Crystal & Symmetry & Case & Functional & Sb isomer shift relative to InSb [mm/s] & Quadrupolar coupling constant at the Sb nucleus [mm/s] & Electric field gradient V$_{zz}$ at Sb [×10²¹ V/m²] & (V$_{xx}$ − V$_{yy}$)/V$_{zz}$ at the Sb site \\
\hline
AuSbTe & P2$_{1}$/c & 121Sb Mössbauer spectroscopy & r²SCAN+rVV10 & -2.78 & -8.72 & 19.9 & 0.23 \\